Task: estimate the PBEsol ΔSCF on r2SCAN+rVV10 geometries result for a surface Hf atom (bonded to 6 O, and to N of the adsorbate; 2.0 Å below the adsorbate-free surface's top heavy atom) beside intact adsorbed SiH2(NMe2)2 on hydroxylated monoclinic HfO2(-111) surface (2.3 terminal OH/nm², 2.3 bridging OH/nm²) (areal coverage of 0.76 per square nanometer) (remark: its lab check passed, but had no case like this; its calibration, in a metal, may not carry over; a bond of the surface opens; less sure for a transition metal in a compound).
Answer: Hf 4f7/2 binding energy (referenced to the vacuum level of the adsorbate-free surface, calibrated to one measured line) 21.32 eV

Task: estimate the PBEsol on r2SCAN geometries result for Ta on Ru's site in amorphous Ru46W28N26 (mean over sites) (remark: not checked against measurements; a learned potential made the glass; only 2 sites gave a value).
Answer: substitution energy relative to bulk Ta and bulk Ru -1.37 eV

Q: What does r²SCAN give for a Ga atom (bonded to 4 O; to 5 O without the defect; 3.69 Å from the defect) at an O vacancy (charge +2; the missing O was bonded to 1 In and 2 Ga; nearest metals Ga at 2.5 Å, In at 2.7 Å, In at 3.4 Å, Ga at 3.6 Å and Ga at 3.7 Å) in amorphous indium-gallium oxide (1:5 In:Ga) (remark: not checked against measurements; a learned potential made the glass; includes a lasting rearrangement of the glass; without the cell's charged background, about 0.2 eV higher per unit of positive charge; with the core hole its sign may differ)?
A: The initial-state chemical shift of the Ga 1s binding energy from its mean in the defect-free film is 0.50 eV and the initial-state chemical shift of the Ga 1s XPS binding energy from the same atom's defect-free value is -0.05 eV.

Task: estimate the r2SCAN+rVV10//rev-vdW-DF2 result for the reaction Al(CH3CH(CH2)CH3)2(acac)* → Al(CH3CH(CH2)CH3)2* + acac* on Al-terminated NiAl(100) (acac: acetylacetonate) (remark: the same calculation in rev-vdW-DF2 missed its lab check; only an estimate, as no saddle converged).
Answer: forward barrier E_a,fwd, referenced to the adsorbed reactant 1.19 eV and saddle-point energy with respect to the gaseous reactant -2.58 eV

Q: What does r2SCAN on HSE06 geometries give for Mg_Ga-Ga_i in β-Ga2O3 in C2/m (charge +1, spin 1/2, on the Ga site with 6 O at a mean 2.00 Å, about C1 symmetry, nucleus: O with 4 Ga at 1.91 to 2.19 Å, 2.92 Å from the atom with the most spin) (remark: this charge is never the stable one)?
A: The ¹⁷O quadrupole coupling constant is -2.64 MHz and the Voronoi spin population of the atom is 0.066 electrons.

Task: estimate the r²SCAN result for an O atom (bonded to 2 Ga and 1 Zn; 2.76 Å from the defect) at an O vacancy holding one H (charge -1; as H on metal; the missing O was bonded to 1 Ga and 2 Zn; nearest metals Zn at 1.6 Å, Ga at 1.7 Å, Zn at 2.1 Å, Zn at 3.2 Å and Ga at 3.3 Å) in amorphous multicomponent oxide with In, Ga and Zn cations in a mole ratio of 1:1:2 (remark: such values missed their lab check; a learned potential made the glass; it may ionize in a larger cell; metals trap two of the electrons, and in HSE06 such forms are almost never as stable as charge +1).
Answer: ¹⁷O quadrupolar coupling constant C_Q 4.33 MHz and asymmetry parameter η of the electric field gradient tensor 0.57

Q: What does HSE give for V_Ga near the interface of HfO2 with the (0001) face of GaN (GaN side of interface 1, the Ga-face (0001) of GaN facing HfO2, 0.9 Å in, 3 N and 1 O neighbours) (remark: one site in one model; the defect moves or rebonds away from this site; includes a wider rearrangement of the stack; not converged with the cell's size; this method missed its lab check)?
A: The E_t − E_v (+3/+2), a-HfO2 is 2.92 eV, the E_C − E_t (+3/+2, a-HfO2) is 2.64 eV, the thermodynamic charge-state transition energy (+2/+1) from the valence band top of GaN is 1.88 eV, the (+2/+1) charge transition level below the CBM of GaN is 1.33 eV, the E_t − E_v (+2/+1), a-HfO2 is 2.94 eV and the E_C − E_t (+2/+1, a-HfO2) is 2.62 eV.

Task: estimate the RPBE//rev-vdW-DF2 result for the reaction CoI* → Co* + I* on Co/Si-terminated CoSi2(110).
Answer: forward barrier E_a,fwd, referenced to the adsorbed reactant 0.23 eV

Task: estimate the r2SCAN+rVV10 result for the reaction Si2H6(g) → SiH3* + SiH3* (dissociative adsorption; SiH3 goes to the Al adatom and SiH3 to the Al rest atom) at an adatom and the nearest rest atom (bare Al and bare Al) on otherwise bare AlN(0001) with a 2x2 array of Al adatoms (A_cell = 1.00 nm²) (remark: not checked against measurements; one fragment hasn't reached its own site; other bonds change too; the product isn't quite the equation's).
Answer: relative energy of the product (non-interacting reactants taken as zero) -1.86 eV

Task: estimate the PBEsol on r2SCAN+rVV10 geometries result for the 6-cation-layer free-standing (10-10) slab of hexagonal wurtzite GaN (P63mc) (2×1 cell, bare, 1 In_Ga per 33 Å² cell, dopants in the outermost cation layer) (remark: the same calculation in r2SCAN+rVV10 missed its lab check).
Answer: segregation energy of indium relative to the middle of the film, negative if favourable -0.207 eV per In

Q: What does r2SCAN molecular dynamics give for one impact of a neutral 25 eV Ar atom on half-monolayer O on Mo(110), (2×1) structure with O in threefold-coordinated hollow sites (0° incidence, aimed 0.1 Å from the midpoint of the widest opening between the uppermost atoms, line of flight 1.57 Å from a Mo atom lying 0.1 Å beneath the top and 1.60 Å from another Mo atom lying 0.1 Å beneath the top, T_slab = 0 K, depths below the topmost host atom (negative above)) (remark: one trajectory, not a mean)?
A: The potential energy gain after 233 fs is 7.98 eV and the potential energy gain after 359 fs is 9.80 eV.

Q: What does r2SCAN+rVV10 give for isolated Pb atom on substrate-free 1T-TiS2 single layer with a cross-layer S vacancy pair on nearest-neighbour top and bottom sites (at the saddle point for penetration through the sheet) (remark: the spin state depends on the k-mesh)?
A: The μ_Pb (Hirshfeld) is 0.01 μ_B and the spin moment of the whole cell (N↑ − N↓) is 4 μ_B.

Q: What does HSE06 ΔSCF on r2SCAN+rVV10 geometries give for a surface Ge atom (bonded to 3 Ge, and to Si of the adsorbate; 0.5 Å below the adsorbate-free surface's top heavy atom; one of 2 alike) beside the adsorbed product of the step Si2Cl6 → SiCl3* + SiCl3* (SiCl3 = trichlorosilyl) on unpassivated germanium (100) in the p(2×2) tilted-dimer structure (areal coverage of 0.78 per square nanometer) (remark: its lab check passed, but had no case like this; a 3p hole stands in for the 3d one; the product may have lower forms)?
A: The Ge 3d5/2 binding energy (referenced to the vacuum level of the adsorbate-free surface, calibrated to one measured line) is 33.92 eV and the Ge 3d5/2 CLS relative to the substrate component is 0.09 eV.

Q: What does PBEsol (partly with r2SCAN force constants) + T-matrix give for a Cr_i center in Si (q = +1, spin state 2S = 5) (remark: not checked against measurements; leaves out scattering by the defect's spin or reorientation)?
A: The frequency of the lowest phonon-scattering resonance, sharp or broad, determined from scattering phase shifts is 6.3 THz.

Task: estimate the r2SCAN-D4//rev-vdW-DF2 result for the sublimation Yb2(dme)2(C3HF6O)6(s) → Yb2(dme)2(C3HF6O)6(g) (C3HF6O has SMILES [O-]C(C(F)(F)F)C(F)(F)F) (molecular crystal, SG P21/c, 2 f.u./primitive cell, disordered structure treated as ordered) (remark: the same calculation in rev-vdW-DF2 missed its lab check on differences between like compounds).
Answer: electronic energy change on sublimation (no vibrational terms) 169.1 kJ mol⁻¹, estimated sublimation enthalpy ΔH_sub at 298 K (static ΔE_sub − 2RT) 164.2 kJ mol⁻¹ and D4 London dispersion contribution to the sublimation energy (no vibrations) 101.7 kJ mol⁻¹

Q: What does r²SCAN give for an O atom (bonded to 1 In, 2 Ga and 1 Zn; 2.76 Å from the defect) at an O vacancy holding one H (charge -1; as H on metal; the missing O was bonded to 2 In and 1 Ga; nearest metals In at 2.0 Å, In at 2.1 Å, Ga at 2.1 Å, Zn at 2.7 Å and Zn at 3.2 Å) in amorphous multicomponent oxide with In, Ga and Zn cations in a mole ratio of 2:1:1 (remark: such values missed their lab check; a learned potential made the glass; it may ionize in a larger cell; metals trap two of the electrons, and in HSE06 such forms are almost never as stable as charge +1)?
A: The ¹⁷O quadrupolar coupling constant C_Q is -2.68 MHz and the asymmetry parameter η of the electric field gradient tensor is 0.84.

Q: What does r2SCAN with a full core hole give for an O atom (neighbours In at 2.03 Å (which has 5 O), In at 2.05 Å (5 O), In at 2.24 Å (6 O)) in amorphous multicomponent oxide with In, Ga and Zn cations in a mole ratio of 5:1:6 (sample 6, generated by quenching, no defect introduced, smeared by 1 eV, energy axis anchored to the peak position measured for ZnO) (remark: not checked against measurements; a learned potential made the glass)?
A: The X-ray absorption cross-section σ at O K-edge peak 1 of 3 is 0.89 Mb, the O K-edge absorption cross section at the 2nd of 3 peaks is 0.80 Mb and the photoabsorption cross-section σ at the 3rd of 3 O K-edge peaks is 0.35 Mb.

Q: What does r2SCAN+rVV10 give for the reaction Si-O + CH3OH → Si-OCH3 + H-O of one molecule with one Si-O bond in methylated silica glass (SiCOH) with three Si atoms per methyl group (simulation cell Si30C10O55H30) (product state for one 1.62 Å Si–O bond chosen for a low-energy transition state, attacked Si bonded to 4 O, leaving O bonded to 2 Si with a bond angle of 122°) (remark: the glass is a bond-switching model)?
A: The distance of the departing oxygen atom from the attacked silicon atom is 3.39 Å, the distance from the molecule-derived O to the attacked Si site is 1.62 Å, the O(molecule)–H(transferred) distance is 1.66 Å and the distance between the leaving O and the transferred H is 0.98 Å.

Q: What does optB88-vdW//rev-vdW-DF2 give for Cp adsorbed on Si-terminated Mo5Si3(110) (remark: the same calculation in rev-vdW-DF2 missed its lab check)?
A: The formation energy relative to CH4(g) and H2(g) is 5.18 eV.

Task: estimate the r2SCAN+rVV10 result for a surface Re atom (bonded to 9 Re, and to N of the adsorbate; 0.1 Å above the adsorbate-free surface's top heavy atom; one of 2 alike) beside the adsorbed product of the step SiMe3(NMe2) → SiMe3* + NMe2* on clean (0001) surface of rhenium (areal coverage of 0.95 per square nanometer) (remark: the product may have lower forms).
Answer: minimum Re–Re bond length 2.63 Å, longest Re–Re bond 2.80 Å and interatomic distance of the Re-N bond (substrate to adsorbate) 2.19 Å

Q: What does LAK on r2SCAN geometries give for a Ga atom (bonded to 4 O; 3.70 Å from the defect) at an O vacancy holding one H (charge -1; as H on metal; the missing O was bonded to 3 Ga; nearest metals Ga at 1.6 Å, Ga at 1.7 Å, Ga at 2.1 Å, Ga at 3.2 Å and Ga at 3.6 Å) in amorphous gallium-zinc oxide (5:1 Ga:Zn) (remark: such values missed their lab check; a learned potential made the glass; metals trap two of the electrons)?
A: The ⁷¹Ga C_Q is -34.4 MHz.

Q: What does G0W0@ωB97X-D3(BJ)//ωB97X-D3(BJ) give for gaseous MoCl5(SH) (name: pentachloro(sulfanyl)molybdenum) (remark: not checked against measurements)?
A: The electron binding energy of occupied level 1, numbered downward from the highest with degenerate levels taken together is 10.4 eV, the electron binding energy of occupied level 2, numbered downward from the highest with degenerate levels taken together is 10.9 eV, the electron binding energy of occupied level 3, numbered downward from the highest with degenerate levels taken together is 11.1 eV, the electron binding energy of occupied level 4, numbered downward from the highest with degenerate levels taken together is 11.5 eV, the electron binding energy of occupied level 5, numbered downward from the highest with degenerate levels taken together is 11.8 eV and the electron binding energy of occupied level 6, numbered downward from the highest with degenerate levels taken together is 12.5 eV.

Q: What does r2SCAN+rVV10 give for a loss peak (mostly the symmetric C-H stretch of CH3 bonded to Sn) in the infrared difference spectrum (after less before, reacting groups only, field normal to the surface, 20 cm-1 line width) of the step O-SnMe3* + H2O → O-SnMe2(OH)* + CH4 (earlier: SnMe4 binds at O-H and loses Me as CH4) on amorphous InGaZnO4 with 6.9 OH per nm² (1.2 nm² cell) (remark: such values missed their lab check in r2SCAN+rVV10; one small patch, and a learned potential made the glass; the product may have lower forms)?
A: The band position (harmonic approximation) is 3019 cm-1.

Task: estimate the r2SCAN+rVV10 result for antipolar orthorhombic Pbca ZrO2 with cation fractions of 6.25% magnesium and 6.25% tungsten (unstressed, disorder represented by a single Zr28Mg2W2O64 quasirandom cell).
Answer: CN_eff(Mg) 6.5, mean bond length around Mg 2.173 Å, CN_eff(Zr) 6.7, mean bond length around Zr 2.143 Å, CN_eff(W) 6.6 and mean bond length around W 1.980 Å